Computed values

* monoclinic HfS2Se2Sn [No. 6], neutral native Hf interstitial (Hf(i)), supercell size: 24 atoms: HSEsol calculated HOMO-LUMO gap 0.070 eV
* fluorite-type AuIn2(111) surface, 7.5-Å-thick slab: PBEsol vacuum work function 3.97 eV
* TeZn(110) surface, 8.7-Å-thick slab: r2SCAN+D4 surface energy per unit area 0.40 J m⁻²; vs experimental value: surface energy 0.56 J/m² ((110) face, fracture energy, fracture experiments)
* trigonal Au3CuSn4 [No. 164]: PBEsol formation energy -0.19 eV/atom
* hexagonal ScTe [No. 194], neutral native Sc interstitial (Sc(i)), supercell size: 32 atoms: r2SCAN near-Fermi-level density of states (DOS, window half-width ≈ 0.4 eV) 0.711 states/eV per atom
* trigonal AlGa2P3 [No. 156]: PW91 calculated E_gap 1.56 eV
* tetragonal H2LiN [No. 138], Mn dopant on a Li site (Mn(Li)), with 25% manganese: HSEsol (remark: doubtful: the moment doesn't fit the electron count, so bands are partly filled on this k-mesh) calculated largest gap near E_F 1.274 eV, calculated HOMO-LUMO gap 0.000 eV, net spin magnetization integrated over the cell 4.126 Bohr magnetons, maximum local spin moment 3.758 Bohr magnetons
* rhombohedral CMoW(11-20) surface [No. 160], 7.5-Å-thick slab: PW91 (remark: doubtful: it includes the strain energy of another functional's geometry) surface energy per unit area 3.19 J m⁻²
* monoclinic As3Cl3Cs4 [No. 8]: PBEsol formation energy -1.08 eV/atom
* Ge4TeS3 [Pm-3m]: MACE-MPA-0 (machine-learned potential) Debye temperature Θ_D from the average sound velocity 314.6 K
* BiBr4O4Sb3, ultrathin sheet: r2SCAN (remark: doubtful) ionization potential (IP) 6.86 eV
* trigonal C4MoSi3 [No. 156], neutral Si vacancy (V(Si)) (site 1 of 3), 32-atom supercell, elemental reference states: PBE formation energy E_f 6.39 eV
* zinc-blende AlAs [F-43m], neutral As-on-Al antisite, 32-atom cell: LAK (remark: doubtful) calculated largest gap near E_F 1.000 eV; vs experimental value: undoped AlAs (F-43m): band gap 2.16 eV (298 K)
* BiSb3STe5 [Cm]: PBE+D3(BJ) atomic volume 30.5 Å^3/atom
* monoclinic CdO3Sn [No. 12]: PBE (remark: doubtful) mean high-frequency relative permittivity 5.599, directionally averaged long-wavelength refractive index 2.366
* ScAg2, (100) film, about 7 Å thick: PBEsol vacuum work function 3.67 eV
* GaP(110) surface, 5.8-Å-thick slab: PBE CBM depth below vacuum 4.89 eV; vs experimental value: electron affinity 3.45 eV (single crystal, (110) face, cleaved surface, approximate preliminary value, photoemission)
* hexagonal LiTaZr(10-10) surface [No. 194], 8.2-Å-thick slab: PBE vacuum work function 3.48 eV
* MgO3Ti, ultrathin sheet: PBEsol ionization potential (IP) 5.19 eV
* AuAg [R-3m]: PBEsol near-Fermi-level density of states (DOS, window half-width ≈ 0.2 eV) 0.292 states/eV per atom, average Fermi velocity 13.06 10⁵ m/s
* LaBa2TaO6 [C2/m]: PBEsol atomic volume 15.9 Å^3/atom
* orthorhombic AlAs2In2Sb [No. 44]: SevenNet-l3i5 (machine-learned potential) (remark: without LO-TO splitting) highest-frequency Γ mode without LO–TO splitting 317 cm-1
* rhombohedral C4Si [No. 160], neutral C vacancy (V(C)) (site 4 of 8), supercell size: 40 atoms: GFN1-xTB (tight binding) calculated largest gap near E_F 0.469 eV, calculated HOMO-LUMO gap 0.000 eV
* trigonal MoN2Zr [No. 156]: PBEsol near-Fermi-level density of states (DOS, window half-width ≈ 0.4 eV) 0.513 states/eV per atom
* K, thin (001)-oriented layer, approx. thickness 8 Å, Cs instead of the outermost K: PBEsol calculated E_gap 0.00 eV
* monoclinic As3I3Te2W4 [No. 6], ultrathin sheet, 2 layers thick: PBE+D3(BJ) calculated E_gap 0.00 eV
* monoclinic AlCo2Cu(001) surface [No. 15], 8.3-Å-thick slab: optB86b-vdW near-Fermi-level density of states (DOS, window half-width ≈ 0.2 eV) 1.047 states/eV per atom, DOS spin polarization near E_F -48.12 %, maximum local spin moment 1.338 Bohr magnetons
* In3GaTe4 [Pm], sheet, 1 layer: HSE06@PBE calculated smallest valence-to-conduction band gap at the same k-point 2.062 eV
* monoclinic S4SnZr [No. 10], ultrathin sheet, 3 layers thick: HSE06 ionization potential (IP) 7.18 eV
* hexagonal AlInO3(10-10) surface [No. 194], 8.5-Å-thick slab: PBEsol calculated smallest valence-to-conduction band gap at the same k-point 1.559 eV
* MnNiAs [F-43m], (110) surface, 4.0 Å film: LDA near-Fermi-level density of states (DOS, window half-width ≈ 0.2 eV) 0.650 states/eV per atom, DOS spin polarization near E_F 39.74 %, maximum local spin moment 4.010 Bohr magnetons
* rock-salt AgCl, Br dopant on a Cl site (Br(Cl)), 1 in every 16 substituted: PBE cell parameter a 5.626 Å, average of the 6 shortest interatomic distances from the doping site 2.864 Å, change in cell volume per atom 0.839 %